DFT results

H2O adsorbed on Ru(0001) precovered with 2.5 acac per nm², 1.59 nm² cell, acac: acetylacetonate | rev-vdW-DF2 | shortest adsorbate-to-substrate O–Ru bond distance: 2.20 Å | d_O–H of the adsorbed species: 0.99 Å